| Formula | Symmetry | System | Functional | Remark | Result |
|---|---|---|---|---|---|
| Nb3HfC3N | P4/mmm, #123 | spin-orbit: if heavy | Eliashberg theory (on r2SCAN's linear response, with PBEsol's spin-orbit correction) | - | coherence length without defects in r2SCAN, with any correction for spin-orbit coupling 18 nm; spread of the superconducting gap over the Fermi surface in r2SCAN, with any correction for spin-orbit coupling 44 %; product of λ and the phonons' mean square energy in r2SCAN, with any correction for spin-orbit coupling 1516 meV² |
| CdSn2O5 | Cmcm | - | HSE06 | - | formation energy -1.47 eV/atom |
| AlNi4Fe5 | P4/m, #83 | - | r2SCAN | - | largest atomic moment 3.03 μB; magnetisation 1.71 T; size of the spin polarisation at Fermi level 54 %; lead of parallel spins over the best other order 60 meV per magnetic atom |
| AlTbB4 | P6/mmm, #191 | - | r2SCAN | - | volume 10.1 Å³/atom |
| SnGa2CdP4 | Pc, #7 | - | HSE06+D3 | - | formation energy -0.30 eV/atom |
| Pd5As2Se8 | C2/c | - | r2SCAN+rVV10 | - | formation energy -0.32 eV/atom |
| Pt3AlO6 | P21/m | - | r2SCAN | - | volume 11.8 Å³/atom |
| Os3Tc2C | P-6m2, #187 | wavelength: 633, thickness: 10 | r2SCAN, for the best-conducting or the mean polarisation | above a zero of ε1 at 2.03 eV that is too damped to count | energy of the lowest plasmon for the best-conducting or the mean polarisation 11.02 eV |